First-principles data

DFT (LDA) run on cubic rocksalt (B1) GaN with magnesium and hafnium substituting 16.7% and 16.7% of the cations, respectively, stress-free, one quasi-random Ga32Mg8Hf8N48 cell (remark: the same calculation in r2SCAN+rVV10 missed its lab check) finished: energy above the wurtzite phase = 369.4 meV per formula unit
DFT-r2SCAN run on vacancy-compensated ZB GaN (4.17% of cation sites and 4.17% of N sites vacant), stress-free, Ga46N46 cell (remark: not checked against measurements) finished: energy above the wurtzite phase = 28.2 meV per formula unit